First-principles data

Q: What does PBE0-D3(BJ)//ωB97X-D3(BJ) give for gaseous CrO2I2 (name: diiododioxochromium) (remark: not checked against measurements; the double hybrid and the other functionals disagree; probably a little low, as the bonds to iodine come out too short)?
A: The vertical electron affinity (VEA) is 3.57 eV and the negative-ion vertical detachment energy is 4.22 eV.

Task: estimate the B2GP-PLYP-D3(BJ)//ωB97X-D3(BJ) result for gaseous Ru(NH3) (name: ammineruthenium) (remark: not checked against measurements; a ground state's spin is unsure; spin-contaminated).
Answer: vertical electron affinity (VEA) 0.37 eV

Task: estimate the B2GP-PLYP-D3(BJ)//ωB97X-D3(BJ) result for gaseous La(OMe) (name: methoxolanthanum) (remark: not checked against measurements; spin-contaminated).
Answer: vertical electron affinity (VEA) 0.26 eV, EA (adiabatic) 0.31 eV and negative-ion vertical detachment energy 0.43 eV

Task: estimate the CCSD(T)//ωB97X-D3(BJ) result for gaseous NiI (name: nickel monoiodide) (remark: not checked against measurements; probably a little low, as the bonds to iodine come out too short).
Answer: vertical electron affinity (VEA) 1.39 eV

Task: estimate the r2SCAN-D4//ωB97X-D3(BJ) result for gaseous MoI2 (name: molybdenum diiodide) (remark: not checked against measurements; probably a little low, as the bonds to iodine come out too short).
Answer: vertical electron affinity (VEA) 2.11 eV and negative-ion vertical detachment energy 2.79 eV

Q: What does CCSD(T)//ωB97X-D3(BJ) give for gaseous AuI2 (name: gold diiodide) (remark: not checked against measurements; includes a large, rough spin-orbit shift; probably a little low, as the bonds to iodine come out too short)?
A: The vertical electron affinity (VEA) is 4.06 eV and the negative-ion vertical detachment energy is 4.19 eV.

Task: estimate the CCSD(T)//ωB97X-D3(BJ) result for gaseous AlF2Br (name: bromodifluoroaluminium) (remark: not checked against measurements).
Answer: vertical electron affinity (VEA) 0.19 eV, EA (adiabatic) 1.16 eV and negative-ion vertical detachment energy 2.39 eV

Q: What does B2GP-PLYP-D3(BJ)//ωB97X-D3(BJ) give for gaseous MoF(OH) (name: fluoro(hydroxo)molybdenum) (remark: not checked against measurements; spin-contaminated)?
A: The vertical electron affinity (VEA) is 0.73 eV.

Task: estimate the CCSD(T)//ωB97X-D3(BJ) result for gaseous TiOI2 (name: diiodooxotitanium) (remark: not checked against measurements; probably a little low, as the bonds to iodine come out too short).
Answer: vertical electron affinity (VEA) 2.35 eV and negative-ion vertical detachment energy 2.77 eV

Task: estimate the ωB97M-V//ωB97X-D3(BJ) result for gaseous MnO2F (name: fluorodioxomanganese) (remark: not checked against measurements; unsure, as CCSD(T) disagrees; a ground state's spin is unsure).
Answer: vertical electron affinity (VEA) 3.06 eV

Q: What does PBE0-D3(BJ)//ωB97X-D3(BJ) give for gaseous SiOF2 (name: difluorooxosilicon) (remark: not checked against measurements)?
A: The vertical electron affinity (VEA) is 0.60 eV, the EA (adiabatic) is 1.66 eV and the negative-ion vertical detachment energy is 2.90 eV.

Q: What does ωB97M-V//ωB97X-D3(BJ) give for gaseous OsI2 (name: osmium diiodide) (remark: not checked against measurements; probably a little low, as the bonds to iodine come out too short)?
A: The vertical electron affinity (VEA) is 2.80 eV and the negative-ion vertical detachment energy is 2.88 eV.

Task: estimate the B2GP-PLYP-D3(BJ)//ωB97X-D3(BJ) result for gaseous SiBr3I (name: tribromoiodosilane) (remark: not checked against measurements).
Answer: vertical electron affinity (VEA) 0.29 eV, EA (adiabatic) 1.40 eV and negative-ion vertical detachment energy 2.74 eV

Q: What does ωB97M-V//ωB97X-D3(BJ) give for gaseous LaCl2I (name: dichloroiodolanthanum) (remark: not checked against measurements; probably a little low, as the bonds to iodine come out too short)?
A: The vertical electron affinity (VEA) is 1.39 eV and the negative-ion vertical detachment energy is 1.61 eV.

Q: What does ωB97M-V//ωB97X-D3(BJ) give for gaseous WPhCl5 (name: pentachloro(phenyl)tungsten) (remark: not checked against measurements; far from the other functionals)?
A: The vertical electron affinity (VEA) is 3.97 eV, the EA (adiabatic) is 4.24 eV and the negative-ion vertical detachment energy is 4.41 eV.

Task: estimate the CCSD(T)//ωB97X-D3(BJ) result for gaseous AlCl2Br (name: bromodichloroaluminium) (remark: not checked against measurements).
Answer: vertical electron affinity (VEA) 0.18 eV, EA (adiabatic) 1.40 eV and negative-ion vertical detachment energy 2.63 eV